Calculated properties

## tetragonal PdIrY2C (P4/mmm)
DFT (r2SCAN) results
volume per atom: 18.9 Å3/atom

## trigonal PtTiS3Se (P3m1), +0.8% (0001) biaxial strain
HSE06+D3(BJ) results
theoretical smallest valence-to-conduction band gap at the same k-point: 0.662 eV

## AgCd2GaTe4 (Pmn21)
r²SCAN+D4 results
average electron effective mass: 0.09 m₀

## 3R-copper aluminum dioxide, +1% (10-10) biaxial strain
PET-OMat-S (machine-learned potential) results
minimum optical phonon frequency ω_min at the Γ point (imaginary modes negative): 148.7 cm-1
Tr(κL)/3 at room temperature: 43.71 W/m·K
phonon thermal conductivity κph in the plane normal to c at room temperature: 37.67 W/m·K
κL along the c axis at room temperature: 55.81 W/m·K
Tr(κL)/3 at room temperature with zero isotopic mass variance: 44.20 W/m·K
observed: unstrained CuAlO2 (delafossite, R-3m): thermal conductivity 3.5 W/(m K) (298 K, bulk material), thermal conductivity 3.5 W/(m K) (298 K)